Calculated properties

r²SCAN run on monoclinic Cd7HgS7Se [Cm], neutral point defect Vac_Cd (site 2 of 5), 32-atom cell, from the pure elements finished: defect formation enthalpy ΔH_f = 4.4 eV
r2SCAN+SOC run on tetragonal Ti8Ru3Pd [P4/mmm], neutral point defect Ti_Ru (site 2 of 2), 48-atom cell, from the pure elements (remark: doubtful: it includes the strain energy of another functional's geometry) finished: defect formation enthalpy ΔH_f = 2.3 eV
GGA-PBEsol run on Na2MgAlF7 [Imma], neutral F vacancy (next to 1 Al and 1 Mg), 44-atom cell, from the pure elements finished: defect formation enthalpy ΔH_f = 6.6 eV
HSE06 run on trigonal Rh2Al3 [P-3m1], neutral point defect Rh_i, 30-atom cell, Al-rich (remark: doubtful: it includes the strain energy of another functional's geometry) finished: defect formation enthalpy ΔH_f = -1.3 eV
r²SCAN run on Ti5Pt3 [P63/mcm], neutral Ti vacancy (15-fold site), 32-atom cell, Ti-rich finished: defect formation enthalpy ΔH_f = 3.4 eV
MACE-MPA-0+D3(BJ) (machine-learned potential) run on hexagonal La3CoGaS7 [P6_3], neutral point defect Cu_i, 24-atom cell, from the pure elements finished: defect formation enthalpy ΔH_f = 0.8 eV
HSE06 run on tetragonal ScCu6Si2 [P4/mmm], neutral point defect O_i, 36-atom cell, from the pure elements (remark: doubtful: it includes the strain energy of another functional's geometry) finished: defect formation enthalpy ΔH_f = -1.3 eV
HSE06 run on tetragonal BaPtAl6 [P4/mmm], neutral point defect Vac_Al (5-fold site), 32-atom cell, from the pure elements (remark: doubtful: it includes the strain energy of another functional's geometry) finished: defect formation enthalpy ΔH_f = 1.4 eV
PET-MAD-S 1.6 (machine-learned potential) run on orthorhombic Ta5Nb7 [Cmmm], neutral point defect Vac_Ta (site 1 of 3), 24-atom cell, Nb-rich finished: defect formation enthalpy ΔH_f = 2.9 eV
r2SCAN+rVV10 run on tetragonal Hf2CoNi3Si4 [P-4m2], neutral point defect Vac_Hf, 40-atom cell, from the pure elements (remark: doubtful: it includes the strain energy of another functional's geometry) finished: defect formation enthalpy ΔH_f = 4.3 eV
r²SCAN run on cubic Ca6Ag16N [Im-3m], neutral point defect C_i, 46-atom cell, from the pure elements finished: defect formation enthalpy ΔH_f = 0.9 eV
r²SCAN run on Mg2CdZnO4 [P4/mmm], neutral Cd vacancy, 32-atom cell, from the pure elements finished: defect formation enthalpy ΔH_f = 4.0 eV